Crystal	Case	Method	Remark	Bottleneck energy of the easiest permeation path through the glass, relative to the permeant in vacuum [eV]	Diffusion barrier (highest point on the lowest-barrier path through the glass, relative to the lowest-energy site) [eV]
amorphous GeSe2	one CO2 molecule, at one cell's bottleneck, centred 2.62 Å from the nearest atom of the undisturbed glass, closest contact O to Se 2.85 Å	PBE0-D3(BJ) on r²SCAN+rVV10 geometries	not checked against measurements; a learned potential made the glass; the top is approximate, as no saddle converged	0.20	0.56
vitreous Y₂Si₂O₇	one H2 molecule, at one cell's bottleneck, in a ring of 3 Y, 1 Si and 4 O atoms, centred 1.6 Å from the nearest atom of the undisturbed glass, closest contact H to O 1.75 Å	r²SCAN on r²SCAN+rVV10 geometries	not checked against measurements; a learned potential made the glass; a lower path may be missing	1.53	1.63
vitreous As₂Se₃	one N2 molecule, at one cell's bottleneck, centred 2.19 Å from the nearest atom of the undisturbed glass, closest contact N to As 2.99 Å	rev-vdW-DF2 on r²SCAN+rVV10 geometries	not checked against measurements; a learned potential made the glass; what the saddle joins is unconfirmed; the barrier is only a lower bound for its path	0.73	0.68
vitreous GeS₂	one Cl2 molecule, at one cell's bottleneck, centred 2.57 Å from the nearest atom of the undisturbed glass, closest contact Cl to S 2.83 Å	PBE0-D3(BJ) on r²SCAN+rVV10 geometries	not checked against measurements; a learned potential made the glass; for the intact gas, which may also react with the glass	0.52	1.13